We ran PBE on the (0001) surface of akimotoite (MgSiO3) (R-3) (9.1 Å film) and found that its electron affinity χ is 1.10 eV.